Computed values

When the gas-phase protolysis Sc(N(CH3)2)3 + N2H4 → Sc(N(CH3)2)2(NH2NH) + HN(CH3)2 is calculated with PBE0-D3(BJ)//ωB97X-D3(BJ) (remark: the same calculation in ωB97M-V missed its lab check on activation energies; the saddle lies below the separated products), the enthalpic barrier at 298 K from infinitely separated reactants along the singlet reaction path is -80.0 kJ mol⁻¹.
We ran ωB97M-V//ωB97X-D3(BJ) on the gas-phase oxidative addition NbHCp2 + NH3 → NbH2(NH2)Cp2 (remark: this method missed its lab check on activation energies) and found that its enthalpic barrier at 298 K from infinitely separated reactants along the singlet reaction path is 57.4 kJ mol⁻¹.
We ran PBE0-D3(BJ)//ωB97X-D3(BJ) on the gas-phase protolysis Ru(EtCp)(dmpd) + HI → Ru(dmpd)I + EtCpH (EtCpH: 1-ethylcyclopentadiene, dmpd: 2,4-dimethylpentadienyl) (remark: the same calculation in ωB97M-V missed its lab check on activation energies; a structure keeps a stray imaginary mode; a lower saddle may exist) and found that its enthalpic barrier at 298 K from infinitely separated reactants along the singlet reaction path is 138.5 kJ mol⁻¹.
We ran r2SCAN-D4//ωB97X-D3(BJ) on the gas-phase abstraction Co(EtCp)2 + OH → Co(cyclo[C(CHCH3)CHCHCHCH])(EtCp) + H2O (remark: the same calculation in ωB97M-V missed its lab check on activation energies) and found that its enthalpic barrier at 298 K from infinitely separated reactants along the triplet reaction path is -68.8 kJ mol⁻¹.